| Formula | Symmetry | System | Theory | Result |
|---|---|---|---|---|
| AlCuRh₁₄ | P4/mmm, no. 123 | V_Rh⁰ (site 5 of 5), 32-atom supercell | r2SCAN meta-GGA | average displacement of first-nearest-neighbor atoms away from the defect site -0.031 Å; largest displacement magnitude among host-lattice atoms 0.070 Å |
| Al₅Ag₃ | Cm, no. 8 | (010)-oriented surface, 4.4-Å-thick slab | r2SCAN meta-GGA | vacuum work function 4.38 eV |
| VMo₃S₅Se₃ | P3m1, no. 156 | - | rVV10 | average DOS within approximately ±0.4 eV of the Fermi level 0.150 states/eV per atom; spin polarization near E_F -30.58 %; largest single-site spin moment (m_max) 0.751 μB |
| Sc4Rh2NiGa | R-3m | - | DFT (PBEsol) | average DOS within approximately ±0.4 eV of the Fermi level 0.603 states/eV per atom |